ωB97M-V/SMD//B3LYP-D4 gives the first intermediate in the aqueous cleavage of the Si-O bond of SiH(OSiH3)2-OSiH3 (a cluster model of hydrogen silsesquioxane) by water (3 further explicit waters, in pure water, associative path; at this point: adduct) a WBI(Si–O_leaving) of 0.66, an IAO charge on the central Si atom of 1.62 e and an IAO-derived partial atomic charge on the O being displaced of -1.00 e. harmonic transition-state theory on rev-vdW-DF2 predicts that the loss of F from Al(N(CH3)2)F* to form Al(N(CH3)2)* and F* on the mixed Al/Rh termination of RhAl(110) (remark: this method missed its lab check on barriers) has a log10 of the rate constant of the forward reaction in s⁻¹ at 200 °C of 2.0, a log10 of the rate constant of the forward reaction in s⁻¹ at 300 °C of 4.0, a log10 of the rate constant of the forward reaction in s⁻¹ at 400 °C of 5.5 and a log10 of the reverse rate constant in s⁻¹ at 300 °C, per site at unit coverages of 11.3. r2SCAN+rVV10//rev-vdW-DF2 gives c-C5H5(a) → c-[CCHCHCHCH](a) + H(a) on NbSi2(10-12) (Si-terminated) (remark: not checked against measurements; the surface itself rearranges) a Δ_rE for separately adsorbed species of -0.63 eV. a mean-field microkinetic model on optB88-vdW//rev-vdW-DF2 (worse than guessing on published processes) predicts that thermal ALD of NiAl on Al/Ni-terminated NiAl(110) using Ni(CO)4, AlI3 and H2 in sequence (doses: 10 Pa for 2 s then 100 Pa for 10 s then 100 Pa for 10 s, with 5 s purges) (remark: this model missed its lab check; growth from the precursor alone may be false; the model has no sink for the precursor's carbon, so any that stays limits growth; unlimited, CVD-like growth from an endless supply of gas, off the film's composition, with solid C favoured) has a net Al atom uptake per ALD cycle at 100 °C of 0.00 atoms/nm², a net Ni atom uptake per ALD cycle at 100 °C of 5.0 atoms/nm², a net Al atom uptake per ALD cycle at 200 °C of 0.038 atoms/nm² and a net Ni atom uptake per ALD cycle at 200 °C of 770 atoms/nm².